DFT results

According to r2SCAN, rhombohedral GaAlB3N5 (space group R3m) (-0.75% biaxial strain parallel to (0001)) has a lowest optical phonon at the zone centre (negative if imaginary) of 130.0 cm⁻¹, a mean electronic relative permittivity of 4.782, a long-wavelength refractive index (mean over directions) of 2.187 and a birefringence (extraordinary less ordinary index) of 0.014.

At the PET-OMAD-S (machine-learned potential) level, rhombohedral CuAlTe2 (copper aluminium ditelluride) (space group R3m) ([1-100] axis strained uniaxially by +1.5%) shows a lowest optical phonon at the zone centre (negative if imaginary) of 37.00 cm⁻¹.

At the vdW-DF2 level, tetragonal K2HgSiSe4 (space group I-42m) ([001] axis strained uniaxially by -1.2%) shows a volume of 30.0 Å³/atom.

According to r2SCAN, orthorhombic Sr2Ag2PSb (space group Amm2) has a volume of 26.1 Å³/atom.